Task: estimate the LAK ΔSCF on r2SCAN geometries result for a Ga atom (neighbours O at 1.89, 1.92, 1.96 and 2.01 Å; H at 1.67 Å; nearest metal In at 3.13 Å; 1.67 Å from the defect) at interstitial H (charge -1; as H on metal; nearest metals Ga at 1.7 Å, In at 1.9 Å, Ga at 2.8 Å, Ga at 3.0 Å and Ga at 3.0 Å) in non-crystalline In–Ga–Zn oxide with [In]:[Ga]:[Zn] = 2:3:1 (remark: not checked against measurements; a learned potential made the glass; usually not the lowest form at this charge; without the cell's charged background, about 0.2 eV higher per unit of positive charge).
Answer: Ga 2p core-level binding energy shift relative to the Ga average in the defect-free film 0.07 eV

Q: What does HSE06 ΔSCF on r2SCAN geometries give for a random atom in amorphous indium-gallium oxide (1:2 In:Ga) (free of defects) (remark: not checked against measurements; a learned potential made the glass)?
A: The mean shift in Ga 2p core-electron binding energy (ΔCEBE) across 16 sites, measured from the gallium average in the defect-free film is -0.12 eV, the Ga 2p core-level binding energy shift relative to the Ga average in the defect-free film (minimum over 16 sites) is -0.54 eV, the Ga 2p binding energy minus its mean over Ga atoms in the defect-free film, highest of 16 sites is 0.33 eV, the site-to-site variation (1σ) in the Ga 2p core-level shift across 16 sites is 0.25 eV, the ΔE_B(Ga 2p) relative to the Ga average in the defect-free film (mean of the 7 sites coordinated to 4 O) is -0.16 eV and the ΔE_B(Ga 2p) relative to the Ga average in the defect-free film (mean of the 8 sites coordinated to 5 O) is -0.09 eV.